Computed values

vivianite (Fe3(PO4)2·8H2O), (20-1) facet, 2 H termination above 2 O, 2 H, 2 O and P, from the bulk band edges
functional: HSE06
IP: 4.78 eV

(001)-oriented BaSr(O2)2 surface [C2/m], O termination above Ba, from the bulk band edges
functional: HSE06
IP: 3.91 eV

(013)-oriented MgAlCrO4 surface [Imma], a half layer of Cr termination above 2 O, from the bulk band edges
functional: HSE06
IP: 6.77 eV

(001)-oriented LaV3O9 surface [P2_1/m], 2 O termination above VO, from the bulk band edges
functional: HSE06
IP: 8.68 eV

(20-1)-oriented Ba2SnF8 surface [C2/m], F termination above F and Ba, from the bulk band edges
functional: HSE06
IP: 10.22 eV

(10-11)-oriented Ba3V2O3S4 surface [P6_3], BaS termination above V, from the bulk band edges
functional: r2SCAN
IP: 3.61 eV

C12H8Ca2O6 [P21/c], (010) surface, ending in H over HO2, from the bulk band edges
functional: HSE06
IP: 6.25 eV

(021)-oriented Ga7BN8 surface [Cm], Ga3BN4 termination above Ga4N3, from the bulk band edges
functional: r2SCAN
IP: 6.13 eV

(10-10)-oriented BaSeF6 surface [R-3m], F termination above 2 F and BaSe, from the bulk band edges
functional: HSE06
IP: 7.43 eV

(001)-oriented brannerite-type magnesium metavanadate surface, O termination above V, from the bulk band edges
functional: r2SCAN
IP: 7.41 eV

(01-18)-oriented HgCdS2 surface [R3m], CdS (out of HgCdS2) termination above HgCdS2, from the bulk band edges
functional: r2SCAN+rVV10
IP: 6.19 eV

(11-20)-oriented TiTa3O6 surface [R-3], O termination above O (out of TaO2), TaO (out of TaO2) and TaO, from the bulk band edges
functional: HSE06
IP: 5.47 eV